Simulation summary

monoclinic ZrO2, missing O atom neighboring C on the O site (V_O–C_O), charge -1, spin 1/2, on the O site with 4 Zr at a mean 2.21 Å and the O site with 3 Zr at a mean 2.09 Å, about C1 symmetry, nucleus: Zr with 7 O at 2.06 to 2.28 Å, 3.39 Å from the atom with the most spin by PBEsol on HSE06 geometries (remark: hardly checked against measurements for such a metal; much of the isotropic part may be the PAW potential's error; the isotropic part is numerically unsure by about 3 MHz; the orbital term is left out, and may be large; the isotropic part lacks core polarization) → a_iso(⁹¹Zr) -10.3 MHz